DFT results

According to r²SCAN, Cu3La3Sb4 [I-43d] (+1.5% (110) biaxial strain) has a photon energy at which the absorption coefficient reaches 10 μm⁻¹ of 1.276 eV, a reflectivity at 589 nm of 50.16 %, a real part of the complex refractive index at 589 nm of 4.339, an optical extinction coefficient at a wavelength of 589 nm of 2.513, a real part of the complex refractive index at 193 nm of 1.227 and an optical extinction coefficient at a wavelength of 193 nm of 2.109.
According to r²SCAN, BiCsHIn [P3m1] (+1% (0001) biaxial strain) has a photon energy at which the absorption coefficient reaches 10 μm⁻¹ of 1.545 eV, a reflectivity at 589 nm of 31.21 %, a real part of the complex refractive index at 589 nm of 3.345, an optical extinction coefficient at a wavelength of 589 nm of 0.755, a real part of the complex refractive index at 193 nm of 0.811 and an optical extinction coefficient at a wavelength of 193 nm of 1.678.
According to r2SCAN-L, CrS2 [Fmm2] (in the VS2 lattice) has a photon energy at which the absorption coefficient reaches 10 μm⁻¹ of 0.980 eV, a reflectivity at 589 nm of 51.68 %, a real part of the complex refractive index at 589 nm of 2.416, an optical extinction coefficient at a wavelength of 589 nm of 2.886, a real part of the complex refractive index at 193 nm of 0.956 and an optical extinction coefficient at a wavelength of 193 nm of 1.461.
At the DSH level, CdNb2O6 [C2/m] (-1.2% (001) biaxial strain) shows a photon energy at which the absorption coefficient reaches 10 μm⁻¹ of 6.592 eV, a reflectivity at 589 nm of 11.32 %, a real part of the complex refractive index at 589 nm of 2.014, an optical extinction coefficient at a wavelength of 589 nm of 0.000, a real part of the complex refractive index at 193 nm of 2.788 and an optical extinction coefficient at a wavelength of 193 nm of 0.049.
According to mBJ, KAlSiO4 [I-4] (-1% biaxial strain in the (001) plane) has a photon energy at which the absorption coefficient reaches 10 μm⁻¹ of 9.520 eV, a reflectivity at 589 nm of 2.938 %, a real part of the complex refractive index at 589 nm of 1.414, an optical extinction coefficient at a wavelength of 589 nm of 0.000, a real part of the complex refractive index at 193 nm of 1.488 and an optical extinction coefficient at a wavelength of 193 nm of 0.000. Experimentally, unstrained KAlSiO4 (kalsilite, P63) has a refractive index of 1.54 (at 589 nm, single listed value).
According to LDA, F4Ge [I-43m] (at a pressure of 3 GPa) has a photon energy at which the absorption coefficient reaches 10 μm⁻¹ of 5.314 eV, a reflectivity at 589 nm of 4.856 %, a real part of the complex refractive index at 589 nm of 1.565, an optical extinction coefficient at a wavelength of 589 nm of 0.000, a real part of the complex refractive index at 193 nm of 1.712 and an optical extinction coefficient at a wavelength of 193 nm of 0.328.
At the HSE06 level, In2O6PbZr [R3] shows a photon energy at which the absorption coefficient reaches 10 μm⁻¹ of 4.159 eV, a reflectivity at 589 nm of 14.03 %, a real part of the complex refractive index at 589 nm of 2.198, an optical extinction coefficient at a wavelength of 589 nm of 0.000, a real part of the complex refractive index at 193 nm of 2.470 and an optical extinction coefficient at a wavelength of 193 nm of 1.161.
According to PBEsol, Cl6Mg2Pb [P-31m] ([1-100]–[11-20] shear strain: +2.25%) has a photon energy at which the absorption coefficient reaches 10 μm⁻¹ of 4.192 eV, a reflectivity at 589 nm of 12.26 %, a real part of the complex refractive index at 589 nm of 2.077, an optical extinction coefficient at a wavelength of 589 nm of 0.000, a real part of the complex refractive index at 193 nm of 1.308 and an optical extinction coefficient at a wavelength of 193 nm of 0.771.
At the r²SCAN level, F8TaTl [Amm2] shows a photon energy at which the absorption coefficient reaches 10 μm⁻¹ of 4.589 eV, a reflectivity at 589 nm of 7.346 %, a real part of the complex refractive index at 589 nm of 1.744 and an optical extinction coefficient at a wavelength of 589 nm of 0.000.
At the HSE06 level, CdLi2S2Se2Si [Pm] shows a photon energy at which the absorption coefficient reaches 10 μm⁻¹ of 4.090 eV, a reflectivity at 589 nm of 15.46 %, a real part of the complex refractive index at 589 nm of 2.296, an optical extinction coefficient at a wavelength of 589 nm of 0.000, a real part of the complex refractive index at 193 nm of 2.362 and an optical extinction coefficient at a wavelength of 193 nm of 1.312.
According to HSE06, BaPRb [F-43m] has a photon energy at which the absorption coefficient reaches 10 μm⁻¹ of 2.579 eV, a reflectivity at 589 nm of 22.32 %, a real part of the complex refractive index at 589 nm of 2.790, an optical extinction coefficient at a wavelength of 589 nm of 0.068, a real part of the complex refractive index at 193 nm of 1.063 and an optical extinction coefficient at a wavelength of 193 nm of 0.946.
At the PBEsol level, cubic CaO3Ti [Pm-3m] shows a photon energy at which the absorption coefficient reaches 10 μm⁻¹ of 2.692 eV, a reflectivity at 589 nm of 22.89 %, a real part of the complex refractive index at 589 nm of 2.834, an optical extinction coefficient at a wavelength of 589 nm of 0.001, a real part of the complex refractive index at 193 nm of 2.116 and an optical extinction coefficient at a wavelength of 193 nm of 1.149. As measured, CaO3Ti (perovskite, Pnma) has a refractive index of 2.34 (mean index).
At the evGW0@r2SCAN level, Cs3H2F [I4/mmm] (remark: doubtful: differences from other cells or methods may come from unequal k-meshes, smearings or other settings) shows a photon energy at which the absorption coefficient reaches 10 μm⁻¹ of 5.357 eV.
According to r²SCAN, RbLiGeF6 [P312] (+3% biaxial strain in the (11-20) plane, other dimensions held) has a photon energy at which the absorption coefficient reaches 10 μm⁻¹ of 7.913 eV, a reflectivity at 589 nm of 2.395 %, a real part of the complex refractive index at 589 nm of 1.366, an optical extinction coefficient at a wavelength of 589 nm of 0.000, a real part of the complex refractive index at 193 nm of 1.459 and an optical extinction coefficient at a wavelength of 193 nm of 0.000.
According to HSE06, post-perovskite MgGeO3 [Cmcm] (-2% biaxial strain in the (100) plane) has a photon energy at which the absorption coefficient reaches 10 μm⁻¹ of 6.208 eV, a reflectivity at 589 nm of 8.695 %, a real part of the complex refractive index at 589 nm of 1.836, an optical extinction coefficient at a wavelength of 589 nm of 0.000, a real part of the complex refractive index at 193 nm of 2.076 and an optical extinction coefficient at a wavelength of 193 nm of 0.176. In experiments on unstrained MgGeO3 (phase not stated), the refractive index is 1.759 (at 589 nm, greatest principal value).
At the r²SCAN level, Au2BiCs4P [Amm2] shows a photon energy at which the absorption coefficient reaches 10 μm⁻¹ of 1.767 eV, a reflectivity at 589 nm of 32.06 %, a real part of the complex refractive index at 589 nm of 3.404, an optical extinction coefficient at a wavelength of 589 nm of 0.804, a real part of the complex refractive index at 193 nm of 1.147 and an optical extinction coefficient at a wavelength of 193 nm of 1.061.